AlNdNi (101) [#62] by BEEF-vdW, on RPBE's structures -> N adsorption energy (BEEF-vdW) -1.30 eV